Computed values

According to SevenNet-0 (machine-learned potential), Se substituting for As in IrAsTe [P213] (1 in 8) has a ΔE<sub>sub</sub> of 0.40 eV.
According to r2SCAN+D3(BJ), a Sr<sub>Ta</sub> center in wolframite-type gallium tantalate [P2/c, No. 13] (1 in 4) has a ΔE<sub>sub</sub> of 7.27 eV.
At the r²SCAN level, Cd substituting for Sb (4-fold site) in Ba2Cu4AsSb3 [C222] (1 in 9) shows a ΔE<sub>sub</sub> of 0.58 eV.
According to r2SCAN+rVV10, a Pb<sub>P</sub> center (site 6 of 8) in BaP<sub>10</sub> [Cmc2<sub>1</sub>, No. 36] (1 in 60) has a ΔE<sub>sub</sub> of 1.47 eV.
At the HSE level, a Br<sub>I</sub> center in Cr<sub>2</sub>Se<sub>2</sub>ClI [Pmm2, No. 25] (1 in 4) (remark: doubtful: it includes the strain energy of another functional's geometry) shows a ΔE<sub>sub</sub> of -0.58 eV.
According to r²SCAN, Fe substituting for Ni in ZrNi2In5 [C2/m] (1 in 8) has a ΔE<sub>sub</sub> of 1.01 eV.
At the PET-OMat-S (machine-learned potential) level, a Mo<sub>V</sub> center in W<sub>2</sub>VGeSi<sub>5</sub> [I4mm, No. 107] (1 in 4) shows a ΔE<sub>sub</sub> of -0.17 eV.
According to HSE, an In<sub>Si</sub> center in Ga<sub>3</sub>Pt<sub>4</sub>Y<sub>2</sub>Si [P-4m2, No. 115] (1 in 4) has a ΔE<sub>sub</sub> of 0.75 eV.
According to r²SCAN, Ga substituting for Pb (site 1 of 2) in Pb2HfSnO6 [R3] (1 in 6) has a ΔE<sub>sub</sub> of 1.18 eV.
At the PET-OMAD-S (machine-learned potential) level, a Be<sub>Li</sub> center in AlPdZrLi [F-43m, No. 216] (1 in 8) shows a ΔE<sub>sub</sub> of 0.52 eV.
At the PET-OMat-S (machine-learned potential) level, Mo substituting for Ir in A15 Ti3Ir [Pm-3n] (1 in 8) shows a ΔE<sub>sub</sub> of 2.74 eV.
At the PBEsol+D3(BJ) level, a Hg<sub>Al</sub> center (site 2 of 2) in Al<sub>2</sub>In<sub>3</sub>As<sub>2</sub>Sb<sub>3</sub> [Cm, No. 8] (1 in 6) (remark: doubtful: it includes the strain energy of another functional's geometry) shows a ΔE<sub>sub</sub> of 0.50 eV.
According to PET-MAD-S 1.6 (machine-learned potential), Pd substituting for V in D022 VAl3 [I4/mmm] (1 in 9) has a ΔE<sub>sub</sub> of 0.29 eV.
According to r2SCAN+rVV10, Fe substituting for V (6-fold site) in V7Ni6 [R-3m] (1 in 28) has a ΔE<sub>sub</sub> of 0.75 eV.
At the GGA-PBEsol level, a Ni<sub>Zn</sub> center (3-fold site) in Zn<sub>5</sub>PdSr<sub>2</sub> [P2<sub>1</sub>/m, No. 11] (1 in 20) shows a ΔE<sub>sub</sub> of 0.58 eV.
At the r²SCAN level, In substituting for Sb in Pt5SnSb [P4/mmm] (1 in 4) shows a ΔE<sub>sub</sub> of -0.38 eV.
At the GGA-PBEsol level, a Sb<sub>Si</sub> center in Ni<sub>3</sub>CoSi<sub>8</sub> [Fmmm, No. 69] (1 in 16) shows a ΔE<sub>sub</sub> of 2.06 eV.
According to r²SCAN, a Pb<sub>P</sub> center in ZrP<sub>2</sub>S<sub>6</sub> [P4<sub>2</sub>/m, No. 84] (1 in 8) has a ΔE<sub>sub</sub> of 2.59 eV.
According to MS-B86bl, Cl substituting for Te (site 3 of 3) in Mo4S2Se3Te3 [P1] (1 in 6) (remark: doubtful: it includes the strain energy of another functional's geometry) has a ΔE<sub>sub</sub> of 0.64 eV.
According to GAM, an Ag<sub>Ir</sub> center in CoIrMnGe [F-43m, No. 216] (1 in 8) (remark: doubtful: it includes the strain energy of another functional's geometry) has a ΔE<sub>sub</sub> of 2.34 eV.
According to r²SCAN, a Bi<sub>Ge</sub> center (site 2 of 6) in Ge<sub>6</sub>Si<sub>5</sub>C [Pm, No. 6] (1 in 12) has a ΔE<sub>sub</sub> of 1.72 eV.
At the LDA level, Ag substituting for Si in Cu2ZnSiSe4 [Pmn21] (1 in 4) (remark: doubtful: it includes the strain energy of another functional's geometry) shows a ΔE<sub>sub</sub> of 2.27 eV.
According to MACE-MPA-0 (machine-learned potential), a Pd<sub>Cu</sub> center (site 3 of 5) in InCu<sub>10</sub>La [Pmmm, No. 47] (1 in 20) has a ΔE<sub>sub</sub> of -0.67 eV.
At the optB88-vdW level, a Zn<sub>Ir</sub> center in IrCr<sub>3</sub> [Pm-3n, No. 223] (1 in 8) (remark: doubtful: it includes the strain energy of another functional's geometry) shows a ΔE<sub>sub</sub> of 0.92 eV.